Calculated properties

B2GP-PLYP-D3(BJ)//ωB97X-D3(BJ) run on gas-phase dissociative ionization e⁻ + InMeBr2 → InBr2⁺ + CH3 + 2 e⁻ (remark: not checked against measurements) finished: thermochemical onset at 0 K = 10.33 eV
ωB97M-V//ωB97X-D3(BJ) run on gas-phase dissociative electron attachment e⁻ + AsHMe → AsMe + H⁻ (remark: not checked against measurements) finished: thermochemical onset at 0 K = 2.13 eV
CCSD(T)//ωB97X-D3(BJ) run on gas-phase dissociative ionization e⁻ + AlMe2(SiCl3) → AlMe2 + SiCl3⁺ + 2 e⁻ (remark: not checked against measurements) finished: thermochemical onset at 0 K = 11.07 eV
PBE0-D3(BJ)//ωB97X-D3(BJ) run on gas-phase dissociative electron attachment e⁻ + SiI(OMe) → SiI + OCH3⁻ (remark: not checked against measurements) finished: thermochemical onset at 0 K = 3.05 eV
ωB97M-V//ωB97X-D3(BJ) run on the gas-phase ion-pair formation e⁻ + Mo(NtBu)(NMe2) → Mo(NtBu)⁺ + NMe2⁻ + e⁻ (remark: not checked against measurements) finished: thermochemical onset at 0 K = 8.97 eV
ωB97M-V//ωB97X-D3(BJ) run on electron-induced loss of a singly charged hydrogen cation from gas-phase RuHCl2 leaving neutral RuCl2 and 2 free electrons (remark: not checked against measurements) finished: thermochemical onset at 0 K = 15.70 eV
CCSD(T)//ωB97X-D3(BJ) run on dissociative attachment process e + RuF2Cl2 → Cl + RuF2Cl⁻ in the gas phase (remark: not checked against measurements; some of this molecule's thresholds have a large triples correction; a ground state's spin is unsure) finished: thermochemical onset at 0 K = -1.15 eV
r2SCAN-D4//ωB97X-D3(BJ) run on gas-phase dissociative ionization e⁻ + Cu(acac)(PH3) → Cu(acac) + PH3⁺ + 2 e⁻, acac: acetylacetonato (remark: not checked against measurements) finished: thermochemical onset at 0 K = 11.35 eV
B2GP-PLYP-D3(BJ)//ωB97X-D3(BJ) run on gas-phase dissociative electron attachment e⁻ + BMeF2 → BMeF + F⁻ (remark: not checked against measurements) finished: thermochemical onset at 0 K = 3.99 eV
r2SCAN-D4//ωB97X-D3(BJ) run on gas-phase dissociative ionization e⁻ + AlMe2(nPr) → AlMe(nPr) + CH3⁺ + 2 e⁻ (remark: not checked against measurements) finished: thermochemical onset at 0 K = 13.41 eV
r2SCAN-D4//ωB97X-D3(BJ) run on the gas-phase dissociative ionization e⁻ + SnHEt → SnEt⁺ + H + 2 e⁻ (remark: not checked against measurements) finished: thermochemical onset at 0 K = 9.33 eV
PBE0-D3(BJ)//ωB97X-D3(BJ) run on dissociative electron attachment to gas-phase Re(OH)3 forming OH⁻ and Re(OH)2 (remark: not checked against measurements; includes a large, rough spin-orbit shift; a ground state's spin is unsure) finished: thermochemical onset at 0 K = 2.53 eV
B2GP-PLYP-D3(BJ)//ωB97X-D3(BJ) run on electron-impact cracking of HCOOH gas to HOCH⁺ + O + 2e⁻, parent molecule: formic acid (remark: this method's mean absolute error is over its lab check's limit) finished: thermochemical onset at 0 K = 16.26 eV
B2GP-PLYP-D3(BJ)//ωB97X-D3(BJ) run on electron-induced dipolar dissociation of gaseous IrCl(NH2) into Cl⁻ and Ir(NH2)⁺ (remark: not checked against measurements; a ground state's spin is unsure; spin-contaminated) finished: thermochemical onset at 0 K = 8.35 eV
r2SCAN-D4//ωB97X-D3(BJ) run on gas-phase dissociative electron attachment e⁻ + BH2(SMe) → BH(SMe)⁻ + H (remark: not checked against measurements) finished: thermochemical onset at 0 K = 3.68 eV
ωB97M-V//ωB97X-D3(BJ) run on the gas-phase dissociative ionization e⁻ + GeCl(NMe2)2 → Ge(NMe2)2⁺ + Cl + 2 e⁻ (remark: not checked against measurements) finished: thermochemical onset at 0 K = 9.55 eV